Calculated properties

amorphous InGaZnO$_4$ (a-InGaZnO$_4$), O atom (bonded to 1 Ga and 2 Zn; 2.82 Å from the defect) at interstitial H (charge -1; as H on metal; nearest metals In at 1.8 Å, Zn at 2.0 Å, Ga at 2.9 Å, Ga at 3.0 Å and Ga at 3.2 Å)
functional: r2SCAN meta-GGA
remark: such values missed their lab check; a learned potential made the glass; usually not the lowest form at this charge; includes a lasting rearrangement of the glass
¹⁷O NMR quadrupolar coupling parameter C_Q: 3.66 MHz
electric-field-gradient (EFG) asymmetry η: 0.88